1. amorphous InGaZnO4 quenched at 3 K/ps, O atom (bonded to 1 In and 3 Ga at 1.85 to 2.19 Å), defect-free, quenched sample 7: HSE06 on r2SCAN geometries (remark: such values missed their lab check; a learned potential made the glass) quadrupole coupling C_Q of ¹⁷O -2.97 MHz
2. Al(CH3CH(CH2)CH3)2 adspecies on the (110) surface of Al/Rh-terminated RhAl: optB88-vdW//rev-vdW-DF2 (remark: the same calculation in rev-vdW-DF2 missed its lab check) formation energy (against Al(s), CH4(g) and H2(g)) 2.88 eV
3. amorphous oxide of In and Zn in the atomic ratio 1:3, O atom (bonded to 1 In and 3 Zn; 3.19 Å from the defect) at an O vacancy holding one H (charge +1; as H on metal; the missing O was bonded to 2 In and 2 Zn; nearest metals In at 2.1 Å, Zn at 2.2 Å, In at 2.5 Å, Zn at 2.7 Å and Zn at 2.7 Å): DFT (r2SCAN) (remark: not checked against measurements; a learned potential made the glass; without the cell's charged background, about 0.2 eV higher per unit of positive charge; with the core hole its sign may differ) initial-state O 1s binding-energy shift (relative to its element's mean in the defect-free film) 0.49 eV, initial-state O 1s binding-energy shift (relative to the same atom without the defect) 0.14 eV
4. titanium disilicide in #63, point defect Pt_{Si}, the 4c Si site whose nearest neighbor is Si at 2.51 Å: r2SCAN + defect scattering theory (remark: not checked against measurements) residual resistivity in the dilute limit (averaged over directions) 59.4 μΩ cm per at.%, residual resistivity in the dilute limit (along a) 32.4 μΩ cm per at.%, residual resistivity in the dilute limit (along b) 115 μΩ cm per at.%, residual resistivity in the dilute limit (along c) 30.7 μΩ cm per at.%
5. WF6(ads) on bare monoclinic-phase ZrO2(-111), coverage 0.75 per nm², reacted: split into WF5 (on O and Zr) and F (on Zr), 1 W-F bond opened: ωB97M-V//r2SCAN+rVV10 (remark: not checked against measurements; other products may be lower) reactive adsorption energy from the gas (negative if exothermic) -2.85 eV
6. He–Bi pair (neutral atoms, isolated), lowest electronic state found: scalar-relativistic r2SCAN energy of the next electron configuration found above the lowest (2.2 Å apart) 0.82 eV
7. α-cristobalite SiO2(101) with 4.9 single silanols per nm², etch step (*O)2SiF2 + CH3F(g) → (*O)SiF3 + *OCH3 (CH3F breaking the Si-O back bond; once the site has reacted with 1 HF), 1.63 nm² cell: transition-state theory on HSE06-D3(BJ)//r2SCAN+rVV10 (remark: r2SCAN+rVV10 missed its lab check on barriers) log10 of the rate of crossing the barrier in s⁻¹ (from the gas at 1 Torr, per free site, 25 °C) -39.0, log10 of the rate of crossing the barrier in s⁻¹ (from the gas at 1 Torr, per free site, 250 °C) -21.4, log10 of the rate of crossing the barrier in s⁻¹ (from the gas at 1 Torr, per free site, 600 °C) -11.9, log10 of the rate constant of crossing the barrier in s⁻¹ (from the adsorbed state, 25 °C) -35.4, log10 of the rate constant of crossing the barrier in s⁻¹ (from the adsorbed state, 250 °C) -15.3, log10 of the rate constant of crossing the barrier in s⁻¹ (from the adsorbed state, 600 °C) -4.6
8. amorphous oxide of Ga and Zn in the atomic ratio 2:1, O atom (bonded to 2 Ga and 1 Zn; 2.73 Å from the defect) at an O vacancy holding one H (charge +1; as H on metal; the missing O was bonded to 3 Ga; nearest metals Ga at 1.9 Å, Ga at 2.4 Å, Ga at 2.6 Å, Ga at 3.0 Å and Zn at 3.3 Å): DFT (r2SCAN) (remark: not checked against measurements; a learned potential made the glass; includes a lasting rearrangement of the glass; without the cell's charged background, about 0.2 eV higher per unit of positive charge; with the core hole its sign may differ) initial-state O 1s binding-energy shift (relative to its element's mean in the defect-free film) 0.37 eV, initial-state O 1s binding-energy shift (relative to the same atom without the defect) 0.13 eV